## La2Te2S (space group Cmc2_1, orthorhombic), at 300 K
r2SCAN+rVV10 results
cubic forces at classical thermal displacements percent of harmonic: 19
four phonon percent of heat carrying phonons scattering: 7
tunnelling percent of conductivity: 6

## BiAsO4 (space group I41/a), at 300 K
r2SCAN results
cubic forces at classical thermal displacements percent of harmonic: 14
four phonon percent of heat carrying phonons scattering: 11
tunnelling percent of conductivity: 13

## YAM (yttrium aluminium monoclinic), at 600 K
r2SCAN results
cubic forces at classical thermal displacements percent of harmonic: 20
four phonon percent of heat carrying phonons scattering: 24
tunnelling percent of conductivity: 57

## Sr2ZnGe2OS6 (space group P-421m), at 300 K
r2SCAN results
cubic forces at classical thermal displacements percent of harmonic: 18
four phonon percent of heat carrying phonons scattering: 10
tunnelling percent of conductivity: 10

## Zr2MoO6 (space group P-1), at 300 K
r2SCAN+U results
cubic forces at classical thermal displacements percent of harmonic: 13
four phonon percent of heat carrying phonons scattering: 2
tunnelling percent of conductivity: 2

## Ca5SnSe6 (space group C2/m, monoclinic), at 600 K
r2SCAN+rVV10 results
cubic forces at classical thermal displacements percent of harmonic: 28
four phonon percent of heat carrying phonons scattering: 20

## LaHf2F11 (space group Ibam, orthorhombic), at 300 K
r2SCAN results
cubic forces at classical thermal displacements percent of harmonic: 17
four phonon percent of heat carrying phonons scattering: 24
tunnelling percent of conductivity: 46

## Li4Sr3Si2N6 (space group C2/m), at 600 K
r2SCAN results
cubic forces at classical thermal displacements percent of harmonic: 22
four phonon percent of heat carrying phonons scattering: 16
tunnelling percent of conductivity: 33

## LaAlIrO6 (space group P-31c, trigonal), at 300 K
r2SCAN results
cubic forces at classical thermal displacements percent of harmonic: 14
four phonon percent of heat carrying phonons scattering: 5
tunnelling percent of conductivity: 6

## epsilon-Ti2N (space group P42/mnm), at 300 K
r2SCAN results
cubic forces at classical thermal displacements percent of harmonic: 12
four phonon percent of heat carrying phonons scattering: 3
tunnelling percent of conductivity: 0.00

## MgAs2O4 (space group P4_2/mbc, tetragonal), at 300 K
r2SCAN results
cubic forces at classical thermal displacements percent of harmonic: 15
four phonon percent of heat carrying phonons scattering: 10
tunnelling percent of conductivity: 6

## SrGa2Te4 (space group Cccm, orthorhombic), at 300 K
r2SCAN+rVV10 results
cubic forces at classical thermal displacements percent of harmonic: 19
four phonon percent of heat carrying phonons scattering: 8
tunnelling percent of conductivity: 4

## barium ferroniobate (space group P6_3/mmc, hexagonal), at 600 K
r2SCAN+U results
cubic forces at classical thermal displacements percent of harmonic: 20
four phonon percent of heat carrying phonons scattering: 13
tunnelling percent of conductivity: 44

## MgZnS2 (space group Pna21), at 600 K
r2SCAN results
cubic forces at classical thermal displacements percent of harmonic: 30
four phonon percent of heat carrying phonons scattering: 16
tunnelling percent of conductivity: 5

## Ba4In2Se2S5 (space group P4/mbm, tetragonal), at 600 K
r2SCAN+rVV10 results
cubic forces at classical thermal displacements percent of harmonic: 28
four phonon percent of heat carrying phonons scattering: 14
tunnelling percent of conductivity: 23

## FePS (space group Pmn2_1, orthorhombic), at 300 K
r2SCAN results
cubic forces at classical thermal displacements percent of harmonic: 12
four phonon percent of heat carrying phonons scattering: 7
tunnelling percent of conductivity: 0.00

## LiCeO2 (space group P21/c), at 300 K
r2SCAN+U results
cubic forces at classical thermal displacements percent of harmonic: 15
four phonon percent of heat carrying phonons scattering: 10
tunnelling percent of conductivity: 21

## BiGaSeO6 (space group P-31c), at 600 K
r2SCAN results
cubic forces at classical thermal displacements percent of harmonic: 17
four phonon percent of heat carrying phonons scattering: 12
tunnelling percent of conductivity: 23

## Na2HgO2 (space group I4/mmm, tetragonal), at 600 K
r2SCAN results
cubic forces at classical thermal displacements percent of harmonic: 28
four phonon percent of heat carrying phonons scattering: 24
tunnelling percent of conductivity: 9

## Ti2Pt2AlSb (space group I-42d, tetragonal), at 600 K
r2SCAN results
cubic forces at classical thermal displacements percent of harmonic: 20
four phonon percent of heat carrying phonons scattering: 5
tunnelling percent of conductivity: 3

## double perovskite Ba2CaIrO6, at 300 K
r2SCAN results
cubic forces at classical thermal displacements percent of harmonic: 17
four phonon percent of heat carrying phonons scattering: 35
tunnelling percent of conductivity: 8

## columbite-type magnesium metavanadate, at 600 K
r2SCAN results
cubic forces at classical thermal displacements percent of harmonic: 21
four phonon percent of heat carrying phonons scattering: 10
tunnelling percent of conductivity: 38

## AgZn2AlTe4 (space group I-42m, tetragonal), at 300 K
r2SCAN+rVV10 results
cubic forces at classical thermal displacements percent of harmonic: 22
four phonon percent of heat carrying phonons scattering: 22
tunnelling percent of conductivity: 2

## Nd3NbO7 (space group Pnma, orthorhombic), at 600 K
r2SCAN results
cubic forces at classical thermal displacements percent of harmonic: 21
four phonon percent of heat carrying phonons scattering: 19
tunnelling percent of conductivity: 48

## beta-molybdic anhydride (space group P2_1/c, monoclinic), at 600 K
r2SCAN results
cubic forces at classical thermal displacements percent of harmonic: 20
four phonon percent of heat carrying phonons scattering: 21
tunnelling percent of conductivity: 26

## wurtz-stannite AgCd2GaSe4, at 300 K
r2SCAN+rVV10 results
cubic forces at classical thermal displacements percent of harmonic: 23
four phonon percent of heat carrying phonons scattering: 29
tunnelling percent of conductivity: 10

## SrCrVO5 (space group C2/c, monoclinic), at 600 K
r2SCAN+U results
cubic forces at classical thermal displacements percent of harmonic: 22
four phonon percent of heat carrying phonons scattering: 13
tunnelling percent of conductivity: 24

## Sr2BiGaS5 (space group Cmc2_1, orthorhombic), at 600 K
r2SCAN+rVV10 results
cubic forces at classical thermal displacements percent of harmonic: 28
four phonon percent of heat carrying phonons scattering: 18
tunnelling percent of conductivity: 25

## C3S (space group P6_3mc, hexagonal), at 300 K
r2SCAN results
cubic forces at classical thermal displacements percent of harmonic: 15
four phonon percent of heat carrying phonons scattering: 10
tunnelling percent of conductivity: 12

## ordered Sr0.8Ca0.2Te (space group I4/mmm, tetragonal), at 300 K
r2SCAN+rVV10 results
cubic forces at classical thermal displacements percent of harmonic: 18
four phonon percent of heat carrying phonons scattering: 13
tunnelling percent of conductivity: 3

## Ni9O10 (space group P-1, triclinic), at 300 K
r2SCAN+U results
cubic forces at classical thermal displacements percent of harmonic: 17
four phonon percent of heat carrying phonons scattering: 3

## NaTiO(AsO4) (space group P21/c), at 300 K
r2SCAN results
cubic forces at classical thermal displacements percent of harmonic: 16
four phonon percent of heat carrying phonons scattering: 16
tunnelling percent of conductivity: 26